DFT results

According to r²SCAN+rVV10, an F atom (bonded to C; one of 6 alike) of gaseous (hexafluoroacetylacetonato)(vinyltrimethylsilane)copper (Cu(hfac)(vtms)) (isolated gas-phase molecule) has a F–C bond length of 1.34 Å.
According to RPBE at r²SCAN's lattice, interstitial F next to interstitial F in 4H-SiC [P63mc] (4H polytype, charge 0, C1 symmetry) has a length of the defect's F-C bond of 1.591 Å and a mean F–Si bond length (2 bonds, defect F atom nearest to Si) of 1.866 Å.
At the r²SCAN+rVV10 level, an F atom (in CF; bonded to C) of reacted CF2 (split into CF (on Al and N) and F (on Al)) on bare AlN(10-10) (coverage 1.08 per nm²) (remark: other products may be lower) shows a F–C bond length of 1.37 Å and a height z (z = 0 at the top heavy atom of the adsorbate-free surface) of 1.9 Å.
According to r²SCAN+rVV10, an F atom (in C5H2F5O2; bonded to C; one of 4 alike) of reacted hexafluoroacetylacetone (enol) (split into C5H2F5O2 (on Ti) and F (on Ti)) on bare TiN(100) (coverage 0.86 per nm²) (remark: other products may be lower) has a F–C bond length of 1.33 Å and a height z (z = 0 at the top heavy atom of the adsorbate-free surface) of 3.0 Å.
At the r²SCAN+rVV10 level, an F atom (in CF; bonded to C) of reacted CF2 (split into CF (on Ga and O) and F (on Ga and Zn)) on bare amorphous InGaZnO4 (coverage 0.86 per nm²) (remark: one small patch, and a learned potential made the glass; other products may be lower) shows a F–C bond length of 1.32 Å and a height z (z = 0 at the top heavy atom of the adsorbate-free surface) of 1.1 Å.
At the r²SCAN+rVV10 level, an F atom (bonded to C) of intact adsorbed CF on clean Cu(111) (surface concentration Γ = 1.14 nm⁻²) shows a F–C bond length of 1.31 Å and a height z (z = 0 at the top heavy atom of the adsorbate-free surface) of 2.6 Å.
At the r²SCAN+rVV10 level, an F atom (in C2F3O; bonded to C; one of 3 alike) of reacted CF3COOH (split into OH (on Co and Si) and C2F3O (on Co and Si)) on bare CoSi2(111), ending in a Si-Co-Si trilayer (coverage 0.91 per nm²) (remark: other products may be lower) shows a F–C bond length of 1.34 Å and a height z (z = 0 at the top heavy atom of the adsorbate-free surface) of 3.2 Å.
At the r²SCAN+rVV10 level, an F atom (bonded to C; one of 3 alike) of intact adsorbed CF3COOH on clean Ru(0001) (surface concentration Γ = 0.99 nm⁻²) shows a F–C bond length of 1.34 Å and a height z (z = 0 at the top heavy atom of the adsorbate-free surface) of 3.2 Å.
According to r²SCAN+rVV10, an F atom (bonded to C; one of 3 alike) of intact adsorbed CF3COOH on half-monolayer (2×1) phase of O in triply coordinated sites on Mo(110) (surface concentration Γ = 0.89 nm⁻²) (remark: at best metastable, as a reacted form is lower) has a F–C bond length of 1.33 Å and a height z (z = 0 at the top heavy atom of the adsorbate-free surface) of 2.8 Å.
According to PBEsol at r²SCAN's lattice, C on O's site next to interstitial F in α-quartz SiO2 [P3221] (charge +1, C1 symmetry) has a length of the defect's F-C bond of 1.283 Å.